First-principles data

O vacancy with added H and OH near the interface of SiO2 on Si(001) (model 2), 0.8 Å into the Si from interface 1; TASK (remark: one site in one model; one charge is only metastable; a lower structure may be missing; its rebonding leaves an atom further out short of a bond; the same calculation in HSE06 missed its lab check); transition level above valence band of Si (0/-1) 3.25 eV; transition level above valence band of Si (0/-2) 2.14 eV; transition level above valence band of Si (-1/-2) 1.04 eV